According to HISS, an O vacancy near the interface of amorphous SiO2 on β-Ga2O3(-201) (1.7 Å into the β-Ga2O3 from interface 2, at a site bonded to 3 Ga) (remark: one site in one model; a nearby site is lower; a lower state of another sort isn't counted; not converged with the cell's size; the same calculation in HSE06 missed its lab check) has a (+2/0) defect level above E_V of β-Ga2O3 of 3.67 eV.

At the HISS level, W on Ga's site with added H near the interface of amorphous Al2O3 on β-Ga2O3(-201) (β-Ga2O3, 7.0 Å from interface 1) (remark: one site in one model; the passivant doesn't stay bonded at the defect; its depth differs with its charge; not checked against measurements) shows a (+4/+3) defect level above E_V of β-Ga2O3 of 2.07 eV, a (+3/+2) defect level above E_V of β-Ga2O3 of 2.91 eV, a (+2/+1) defect level above E_V of β-Ga2O3 of 4.11 eV and a (+1/0) defect level above E_V of β-Ga2O3 of 5.20 eV.